According to HSE12, Ti3TlN (Pm-3m) has a computed energy band gap of 0.00 eV. At the PBEsol+DMFT level, Cs₂MnCdBr₆ (#187) ((2+2) SL) (remark: not the ground state) shows a largest persistent d-electron local moment in the paramagnet of 4.869 μB and a maximum instantaneous local moment of a d shell of 4.882 μB. At the HSE06 level, Hg3S2Se (Cc) shows a computed energy band gap of 0.17 eV. According to r2SCAN, AgGa₃P₂Se₂ (#115) has a V/N of 22.5 Å3/atom. At the N12 level, Ba₂GaNbO₆ (#225) shows a formation energy per atom of -2.68 eV/atom. At the PBEsol level, NiAs-type IrSn shows a formation energy per atom of -0.22 eV/atom. According to SevenNet-0 (machine-learned potential), OsMnSn₄ (#97) has a V/N of 20.4 Å3/atom. At the LDA (VWN) level, FeCoNi2 (Pmm2) shows an electronic DOS in a window of about ±0.4 eV centered on the Fermi energy of 0.935 states/eV per atom, a spin polarization near the Fermi level of -37.71 % and a highest spin moment of any atom of 2.691 μB. According to PBEsol, Hf₂ZrScNb₄ (#35) ((2+2) SL) has a formation energy per atom of 0.10 eV/atom. At the MACE-MPA-0 (machine-learned potential) level, Ta₄WRu (#123) shows a formation energy per atom of -0.22 eV/atom. According to PBEsol, BaSrTi₂O₆ (BST50) (#25) ((1+1) SL) has a mean separation ⟨d⟩ between strontium and its 12 closest neighbors of 2.775 Å. According to PBEsol+DMFT, YZrCo₂Al (#44) has a largest persistent d-electron local moment in the paramagnet of 0.158 μB, a maximum instantaneous local moment of a d shell of 1.435 μB and a mass enhancement m*/m of 1.221. According to PBEsol, A15 Mo₃Pt (#223) has a formation energy per atom of -0.14 eV/atom. At the LDA level, Al₆BiSbTe₄ (#123) ((1+1) SL) shows a computed energy band gap of 0.00 eV. According to r2SCAN, HfZrO₄ (HZO) (#4) ((2+2) SL) has an electron effective mass m* of 1.54 m0. At the HSE06 level, Sr₄AgAuO₄F₂ (#12) shows a computed energy band gap of 3.98 eV.